trigonal InSiTe3 (space group P-31m, no. 162), Be dopant on a Te site, 1 in 18
functional: r2SCAN+rVV10
remark: doubtful: it includes the strain energy of another functional's geometry
substitution energy E_sub: 2.63 eV

monoclinic Sr3Cu2Sn7 (space group P2/m, no. 10), neutral Sn vacancy defect (site 3 of 4), 24-atom cell, from the pure elements
functional: PET-MAD-S 1.6 (machine-learned potential)
formation energy E_f: 0.70 eV

monoclinic LaTeO4F (010) (space group C2/m, no. 12), 7.6 Å film
functional: HSE06
computed direct gap E_g,dir: 5.106 eV

Ti2Pt3S5Se5 (space group P3m1), neutral S vacancy (site 2 of 5), 45-atom cell, from the pure elements
functional: r²SCAN
remark: doubtful: it includes the strain energy of another functional's geometry
formation energy E_f: 1.73 eV

tetragonal Zr8Cu (space group I4/mmm, no. 139)
functional: r²SCAN
density of states within about 0.2 eV of the Fermi energy: 1.231 states/eV per atom

tetragonal Hf2MoSi2 (space group P4/mbm, no. 127)
functional: MACE-MPA-0 (machine-learned potential)
lowest optical-branch frequency at the BZ center (negative for an imaginary mode): 47.24 cm^-1

orthorhombic PdAu3In (space group Cmcm, no. 63)
functional: HSE06
computed electronic band gap: 0.00 eV

MgZn2Se3 (space group P3m1)
functional: PET-MAD-S 1.6 (machine-learned potential)
cell volume per atom: 23.9 Å^3/atom